First-principles data

Cu2BeSnTe4 [I-4]; HSE06+D3; formation energy: -0.24 eV per atom
stannite-type CdCu2Se4Sn; r²SCAN+rVV10; formation energy: -0.43 eV per atom
hexagonal Ba4Ta2O9 (barium tantalum oxide) [P-6]; DFT-HSE06; formation energy: -3.04 eV per atom
monoclinic B16GePt15 [Cm]; DFT-r2SCAN; formation energy: -0.14 eV per atom
hexagonal Hf-Ir-In compound Hf3Ir2In3 [P-62m]; DFT-r2SCAN; formation energy: -0.69 eV per atom
Cs2Zn3S4 [Ibam]; DFT-r2SCAN; formation energy: -1.17 eV per atom
monoclinic Cu8MnAl7O16 (copper manganese aluminum oxide) [C2/m]; B3LYP; formation energy: -2.27 eV per atom
cubic AlTi4Te8 (aluminum titanium telluride) [F-43m]; r²SCAN+rVV10; formation energy: -0.79 eV per atom